Simulation summary

When TaTi$_7$N$_8$ [Fm$\bar{3}$m, cubic] is calculated with Eliashberg theory (on r2SCAN's linear response, with PBEsol's spin-orbit correction), the coherence length without defects is 29 nm, the product of λ and the phonons' mean square energy in r2SCAN, with any correction for spin-orbit coupling is 1285 meV² and the logarithmic mean energy of the phonons that couple in r2SCAN, with any correction for spin-orbit coupling is 28.5 meV.